Computed values

We ran HSE06 hybrid DFT on tetragonal YMnFeGe$_{2}$ (100) (I-4m2) (thickness t = 7.8 Å) and found that its DOS near E$_{F}$ (about ±0.2 eV) is 0.326 states/eV per atom, its spin polarization near the Fermi level is -26.55 % and its maximum local spin moment is 4.075 μB.

When a film with its surfaces parallel to the (100) planes of Co$_{3}$Ga (thickness of about 7 Å, with substitution of the outermost Ga by Al) is calculated with DFT (PBEsol), the DOS near E$_{F}$ (about ±0.2 eV) is 1.445 states/eV per atom, the spin polarization near the Fermi level is -66.74 % and the maximum local spin moment is 1.825 μB.

We ran DFT-LDA on a nanosheet of trigonal Sc$_{4}$C$_{2}$F$_{3}$ (P-3m1) (2-layer-thick film) and found that its DOS near E$_{F}$ (about ±0.2 eV) is 0.333 states/eV per atom.

We ran r2SCAN meta-GGA on a (101) film of GdCo2B2 (about 10 Å thick, with Pt for the outermost Co) and found that its DOS near E$_{F}$ (about ±0.2 eV) is 0.539 states/eV per atom, its spin polarization near the Fermi level is 27.37 % and its maximum local spin moment is 7.133 μB.

We ran r²SCAN+SOC on rhombohedral RhPt$_{3}$ (11-20) (R-3m) (thickness t = 5.5 Å) and found that its DOS near E$_{F}$ (about ±0.2 eV) is 1.655 states/eV per atom.

We ran HSE06 hybrid DFT on triclinic Ti$_{2}$TaNb$_{3}$ (010) (P-1) (thickness t = 5.3 Å) and found that its DOS near E$_{F}$ (about ±0.2 eV) is 1.053 states/eV per atom.

We ran DFT-LDA on the (101) surface of V8Cr (I4/mmm) (8.4 Å film) and found that its DOS near E$_{F}$ (about ±0.2 eV) is 1.479 states/eV per atom.

When the (001) surface of Ti2Cr2C3 (C2/m) (4.8 Å film) is calculated with mBEEF (remark: doubtful: the cells may be in different spin or electronic states, so their differences needn't come from the stated change), the DOS near E$_{F}$ (about ±0.2 eV) is 0.536 states/eV per atom.

We ran DFT (PBEsol) on orthorhombic Ag$_{4}$Al$_{3}$ (100) (Immm) (thickness t = 4.6 Å) (remark: doubtful) and found that its DOS near E$_{F}$ (about ±0.2 eV) is 0.444 states/eV per atom.

We ran DFT (PBEsol) on a (010) film of CaAgGe2 (about 8 Å thick (on the ordered crystal's own axes)) and found that its DOS near E$_{F}$ (about ±0.2 eV) is 0.453 states/eV per atom.

When the (010) surface of ReFeP (Pnma) (7.5 Å film) is calculated with HSE06 hybrid DFT, the DOS near E$_{F}$ (about ±0.2 eV) is 0.290 states/eV per atom, the spin polarization near the Fermi level is 6.45 % and the maximum local spin moment is 2.621 μB.

When a nanosheet of rhombohedral FePbO$_{3}$ (R-3) (layer number N = 1) is calculated with TASK, the DOS near E$_{F}$ (about ±0.2 eV) is 0.210 states/eV per atom, the spin polarization near the Fermi level is 100 % and the maximum local spin moment is 3.695 μB.

We ran optB86b-vdW on Rh2ZnGe (Fm-3m) and found that its DOS near E$_{F}$ (about ±0.2 eV) is 0.481 states/eV per atom and its average band velocity magnitude at E$_{F}$ is 4.079 10⁵ m/s.

We ran HSE06 hybrid DFT on a film with its surfaces parallel to the (100) planes of Pd$_{4}$Au$_{5}$ (thickness ≈ 8 Å, indexed as {110} in the underlying cubic cell, Ag substituted for the outermost Au) and found that its DOS near E$_{F}$ (about ±0.2 eV) is 0.377 states/eV per atom.

When the (110) surface of MnP-type PdSi (Pnma) (4.4 Å film) is calculated with HSE06 hybrid DFT (remark: doubtful), the DOS near E$_{F}$ (about ±0.2 eV) is 0.288 states/eV per atom.

We ran HISS+SOC on trigonal Rh$_{2}$Pd (0001) (P-3m1) (thickness t = 6.6 Å) and found that its DOS near E$_{F}$ (about ±0.2 eV) is 0.855 states/eV per atom.